## AlN(10-10) slab whose top Al atoms each carry one NH₂ and whose top N atoms each carry one H, reaction N-AlCl2* + NH2 → N-AlCl(NH2)* + Cl (ligand's substitution by a radical; following N-H* + AlCl3 → N-AlCl2* + HCl; the grafted Al is bonded to one N and two NH2 of the surface), 0.93 nm² surface cell
r2SCAN+rVV10 results
TS bond length of the new Al-N bond: 2.50 Å
TS bond length of the scissile Al-Cl bond: 2.33 Å

## clean InN(000-1)-(2×2) with In adatoms, reaction AlCl3(g) → AlCl2* + Cl* (dissociative adsorption; AlCl2 goes to the N rest atom and Cl to the In adatom) at an adatom and the nearest rest atom (bare In and bare N), surface cell area 1.30 nm²
r2SCAN+rVV10 results
remark: the saddle may be that of another motion
transition-state interatomic distance of the Al–N bond made in the reaction: 1.78 Å
transition-state interatomic distance of the Cl–In bond made in the reaction: 2.34 Å
TS bond length of the Al–Cl bond that is cleaved: 5.14 Å
lower-bound estimate of the transition structure's imaginary frequency: 67 cm-1